Computed values

- Pt2Ge3 (Pnma): r2SCAN with spin–orbit coupling (remark: The undoped crystal's own electrons and holes change the coefficient by 10 μV/K or more up to 10²¹ per cm³ at 300 K, up to 10²¹ at 600 K and up to 10²¹ at 900 K, and the second set's often at heavier doping and lower temperature too. Those values, of which some even have their sign reversed, hang on the overlap, and on giving electrons and holes the same relaxation time) intrinsic Seebeck coefficient along the a axis at 300 K 9 μV K⁻¹, intrinsic Seebeck coefficient along the a axis at 600 K 14 μV K⁻¹, intrinsic Seebeck coefficient along the a axis at 900 K 17 μV K⁻¹
- MgZn4Se5 (P3m1): r2SCAN with spin–orbit coupling intrinsic Seebeck coefficient along the a axis at 900 K -778 μV K⁻¹, c-axis Seebeck coefficient αc (undoped, T = 900 K) -1088 μV K⁻¹